DFT results

[r2SCAN molecular dynamics] Sb2Te3, Te knock-on, tetradymite structure, bonded to 3 Sb, 140-atom cell at 0 K, at r2SCAN+rVV10's lattice, kicked about 3° off [10-10], 64° from pointing at a bonded neighbour, on a line that passes 1.8 Å from the Sb atom 4.9 Å ahead, one trajectory after a recoil of 8.29 eV: kinetic energy of the struck atom (at 8.04 fs) = 8.16 eV, kinetic energy of the struck atom (at 11.25 fs) = 8.05 eV, kinetic energy of the struck atom (at 17.72 fs) = 7.74 eV, kinetic energy of the struck atom (at 24.34 fs) = 7.37 eV, kinetic energy of the struck atom (at 34.59 fs) = 6.74 eV, kinetic energy of the struck atom (at 52.88 fs) = 5.45 eV
[r2SCAN molecular dynamics] SiC [P63mc], recoiling C atom, 4H polytype, on one of the polytype's inequivalent sites, bonded to 4 Si, 192-atom cell at 0 K, kicked along [0.45 0.55 -1 0.12], 26° from pointing at a bonded neighbour, on a line that passes 0.8 Å from the C atom 3.0 Å ahead, one trajectory after a recoil of 51.4 eV: kinetic energy of the struck atom (at 23.72 fs) = 4.22 eV, kinetic energy of the struck atom (at 36.68 fs) = 0.84 eV, kinetic energy of the struck atom (at 54.31 fs) = 0.90 eV, kinetic energy of the struck atom (at 81.62 fs) = 0.10 eV, kinetic energy of the struck atom (at 122.4 fs) = 0.38 eV, kinetic energy of the struck atom (at 181.43 fs) = 0.81 eV
[r2SCAN molecular dynamics] HfO2, Hf knock-on, monoclinic baddeleyite structure, axes a < b < c, β = 99°, bonded to 7 O, 192-atom cell at 0 K, kicked along [-1 -0.09 0.02], 47° from pointing at a bonded neighbour, on a line that passes 0.8 Å from the O atom 3.5 Å ahead, one trajectory after a recoil of 51.4 eV: kinetic energy of the struck atom (at 92.08 fs) = 0.85 eV, kinetic energy of the struck atom (at 137.9 fs) = 0.45 eV, kinetic energy of the struck atom (at 207.88 fs) = 1.87 eV, kinetic energy of the struck atom (at 308.63 fs) = 0.88 eV, kinetic energy of the struck atom (at 462.38 fs) = 0.16 eV, kinetic energy of the struck atom (at 694.87 fs) = 0.02 eV
[r2SCAN molecular dynamics] WSe2, recoiling Se atom, 2H polytype, bonded to 3 W, 150-atom cell at 0 K, at r2SCAN+rVV10's lattice, kicked about 3° off [10-10], 65° from pointing at a bonded neighbour, on a line that passes 1.5 Å from the W atom 3.9 Å ahead, one trajectory after a recoil of 51.4 eV: kinetic energy of the struck atom (at 62.08 fs) = 10.77 eV, kinetic energy of the struck atom (at 94.17 fs) = 3.45 eV, kinetic energy of the struck atom (at 140.08 fs) = 0.64 eV, kinetic energy of the struck atom (at 208.18 fs) = 0.20 eV, kinetic energy of the struck atom (at 308.52 fs) = 0.23 eV, kinetic energy of the struck atom (at 464.94 fs) = 0.16 eV